| Formula | Symmetry | Case | Functional | Result | experiment |
|---|---|---|---|---|---|
| Cd2PtAg | P4/mmm, #123 | - | DFT (r2SCAN) | crystallographic density D_x 12.31 g/cc; average distance from each atom to its closest neighbor 2.859 Å; a 4.850 Å; cell length c 3.027 Å; average distance from the Cd site to its 14 nearest neighbors 3.046 Å | - |
| cubic perovskite barium zirconium trisulfide | - | - | DFT (r2SCAN) | crystallographic density D_x 4.232 g/cc; average distance from each atom to its closest neighbor 2.724 Å; a 5.032 Å; average distance from the S site to its 2 nearest neighbors 2.516 Å | - |
| KGaSSe | C2/m | - | r2SCAN+rVV10 | crystallographic density D_x 3.567 g/cc; average distance from each atom to its closest neighbor 2.566 Å; a 12.54 Å; length of lattice vector b 3.607 Å; cell length c 10.37 Å; conventional unit-cell parameter β 119.2 ° | - |
| Li2SbTe | Amm2 | - | DFT (PBEsol) | crystallographic density D_x 4.548 g/cc; average distance from each atom to its closest neighbor 2.750 Å; a 5.117 Å; length of lattice vector b 4.038 Å; cell length c 9.304 Å; average distance from the Li site to its 7 nearest neighbors 2.849 Å | - |
| SrInFeF6 | P3m1, #156 | - | hybrid DFT (HSE06) | crystallographic density D_x 4.745 g/cc; average distance from each atom to its closest neighbor 2.096 Å; a 5.752 Å; cell length c 4.546 Å; average distance from the Sr site to its 12 nearest neighbors 2.862 Å | - |
| AuSb | P63/mmc, #194 | - | DFT (r2SCAN) | crystallographic density D_x 11.17 g/cc; average distance from each atom to its closest neighbor 2.858 Å; a 4.415 Å; cell length c 5.611 Å; average distance from the Sb site to its 6 nearest neighbors 2.910 Å | - |
| Ca2Hf3ZrIr4 | C222 | - | DFT (r2SCAN) | crystallographic density D_x 11.11 g/cc; average distance from each atom to its closest neighbor 2.781 Å; a 6.307 Å; length of lattice vector b 11.09 Å; cell length c 6.308 Å; average distance from Hf to its 4 nearest neighbors 2.675 Å | - |
| PdRh3 | P4/mmm | - | DFT (r2SCAN) | crystallographic density D_x 12.29 g/cc; average distance from each atom to its closest neighbor 2.671 Å; a 2.703 Å; cell length c 7.674 Å; average distance from the Pd site to its 12 nearest neighbors 2.740 Å | - |
| In2B4As3N3 | P3m1 | - | DFT (r2SCAN) | crystallographic density D_x 5.993 g/cc; average distance from each atom to its closest neighbor 1.939 Å; a 2.840 Å; cell length c 21.41 Å; mean distance between the N site and its first-shell neighbors 1.683 Å | - |
| Ba2AlBiO6 | Fm-3m, #225 | - | hybrid DFT (HSE06) | crystallographic density D_x 7.594 g/cc; average distance from each atom to its closest neighbor 2.151 Å; a 8.096 Å; average distance from the Ba site to its 8 nearest neighbors 2.863 Å | - |
| Cu2ScAlS3Se | P1 | - | DFT (r2SCAN) | crystallographic density D_x 3.823 g/cc; average distance from each atom to its closest neighbor 2.311 Å; a 5.356 Å; length of lattice vector b 5.456 Å; cell length c 6.677 Å; average distance from the Sc site to its 4 nearest neighbors 2.486 Å | - |
| wolframite-type scandium orthotantalate | P2/c, #13 | - | DFT (r2SCAN) | crystallographic density D_x 6.891 g/cc; average distance from each atom to its closest neighbor 1.952 Å; a 4.807 Å; length of lattice vector b 5.690 Å; cell length c 5.111 Å; conventional unit-cell parameter β 91.41 ° | - |
| ordered Sn0.1Si0.5Ge0.4 | Imm2, #44 | - | DFT (r2SCAN) | crystallographic density D_x 4.072 g/cc; average distance from each atom to its closest neighbor 2.419 Å; a 3.984 Å; length of lattice vector b 19.95 Å; cell length c 5.640 Å; average distance from Ge to its 4 nearest neighbors 2.414 Å | - |
| GeSi4C | Imm2, #44 | - | DFT (r2SCAN) | crystallographic density D_x 3.197 g/cc; average distance from each atom to its closest neighbor 2.184 Å; a 3.597 Å; length of lattice vector b 3.655 Å; cell length c 15.56 Å; average distance from the Ge site to its 2 nearest neighbors 2.137 Å | - |
| ordered Hg0.2Cd0.8Se | I-4, #82 | - | hybrid DFT (HSE06) | crystallographic density D_x 5.966 g/cc; average distance from each atom to its closest neighbor 2.661 Å; a 9.725 Å; cell length c 6.151 Å; average distance from the Hg site to its 4 nearest neighbors 2.675 Å | - |
| MoCu2 | P4/mmm, #123 | - | DFT (r2SCAN) | crystallographic density D_x 7.240 g/cc; average distance from each atom to its closest neighbor 2.479 Å; a 4.543 Å; cell length c 2.479 Å; average distance from the Cu site to its 6 nearest neighbors 2.551 Å | - |
| Na2ZnHfSeS3 | Cm | - | DFT (r2SCAN) | crystallographic density D_x 3.731 g/cc; average distance from each atom to its closest neighbor 2.478 Å; a 7.971 Å; length of lattice vector b 7.883 Å; cell length c 7.623 Å; conventional unit-cell parameter β 120.2 ° | - |
| ordered GaP0.5Sb0.5 | Cm, #8 | - | hybrid DFT (HSE06) | crystallographic density D_x 4.982 g/cc; average distance from each atom to its closest neighbor 2.441 Å; a 15.26 Å; length of lattice vector b 4.086 Å; cell length c 9.739 Å; conventional unit-cell parameter β 105.8 ° | - |
| InAlGe2 | P4/mmm | - | DFT (PBEsol) | crystallographic density D_x 5.963 g/cc; average distance from each atom to its closest neighbor 2.875 Å; a 3.360 Å; cell length c 7.079 Å; average distance from the Ge site to its 13 nearest neighbors 3.085 Å | - |
| SrLaAgAl | F-43m, #216 | - | DFT (r2SCAN) | crystallographic density D_x 5.167 g/cc; average distance from each atom to its closest neighbor 3.354 Å; a 7.745 Å; average distance from the Al site to its 8 nearest neighbors 3.354 Å | - |
| Fr2KLaI6 | Fm-3m, #225 | - | DFT (r2SCAN) | crystallographic density D_x 4.218 g/cc; average distance from each atom to its closest neighbor 3.453 Å; a 12.97 Å; average distance from the La site to its 6 nearest neighbors 3.146 Å | - |
| As3AlN3Sb | Cm | - | DFT (r2SCAN) | crystallographic density D_x 5.104 g/cc; average distance from each atom to its closest neighbor 1.914 Å; a 7.241 Å; length of lattice vector b 7.774 Å; cell length c 5.503 Å; conventional unit-cell parameter β 119.2 ° | - |
| half-Heusler TiPdGe | - | -0.75% biaxial strain in the (110) plane | DFT (r2SCAN) | crystallographic density D_x 7.322 g/cc; average distance from each atom to its closest neighbor 2.550 Å; shortest Pd nearest-neighbour distance 2.550 Å; longest Pd–neighbour distance in the first coordination sphere 2.564 Å; relative change in the (110) interplanar spacing 0.649 % | - |
| Au3In4 | Cmmm | - | DFT (r2SCAN) | crystallographic density D_x 10.72 g/cc; average distance from each atom to its closest neighbor 2.791 Å; a 6.493 Å; length of lattice vector b 11.10 Å; cell length c 4.516 Å; average distance from the Au site to its 12 nearest neighbors 3.279 Å | - |
| hcp Sr | P63/mmc | - | DFT (PBEsol) | crystallographic density D_x 2.773 g/cc; average distance from each atom to its closest neighbor 4.199 Å; a 4.199 Å; cell length c 6.871 Å; average distance from the Sr site to its 12 nearest neighbors 4.202 Å | density = 2.55 g/cm³ (hcp, 521 K, X-ray), a = 4.32, c = 7.06 Å (hcp, higher-temperature allotrope) |
| ordered Cd0.5Zn0.5S | Pmn21, #31 | - | DFT (r2SCAN) | crystallographic density D_x 4.505 g/cc; average distance from each atom to its closest neighbor 2.383 Å; a 3.955 Å; length of lattice vector b 6.983 Å; cell length c 6.458 Å; average distance from the S site to its 4 nearest neighbors 2.443 Å | - |
| CdZn4O2Te3 | R3m, #160 | - | DFT (r2SCAN) | crystallographic density D_x 5.857 g/cc; average distance from each atom to its closest neighbor 2.264 Å; a 4.005 Å; cell length c 48.28 Å; average distance from the O site to its 4 nearest neighbors 2.245 Å | - |
| ordered ScSi1.5Ge0.5 | R-3m, #166 | - | DFT (r2SCAN) | crystallographic density D_x 4.132 g/cc; average distance from each atom to its closest neighbor 2.667 Å; a 4.934 Å; cell length c 14.12 Å; average distance from the Si site to its 6 nearest neighbors 2.561 Å | - |
| ordered Hf0.5Zr0.5B | Amm2, #38 | - | DFT (r2SCAN) | crystallographic density D_x 9.134 g/cc; average distance from each atom to its closest neighbor 2.217 Å; a 3.238 Å; length of lattice vector b 3.535 Å; cell length c 9.256 Å; average distance from the B site to its 9 nearest neighbors 2.424 Å | - |
| CdSiN2 | R-3m | - | DFT (r2SCAN) | crystallographic density D_x 4.494 g/cc; average distance from each atom to its closest neighbor 1.797 Å; a 3.594 Å; cell length c 16.70 Å; average distance from the Si site to its 2 nearest neighbors 1.599 Å | - |
| CeCoIrGe2 | I-4m2, #119 | - | DFT (PBEsol) | crystallographic density D_x 10.64 g/cc; average distance from each atom to its closest neighbor 2.545 Å; a 4.031 Å; cell length c 10.31 Å; average distance from the Ce site to its 16 nearest neighbors 3.196 Å | - |
| CaIrMnSi2 | I-4m2, #119 | - | DFT (r2SCAN) | crystallographic density D_x 6.904 g/cc; average distance from each atom to its closest neighbor 2.544 Å; a 3.989 Å; cell length c 10.38 Å; average distance from the Mn site to its 4 nearest neighbors 2.410 Å | - |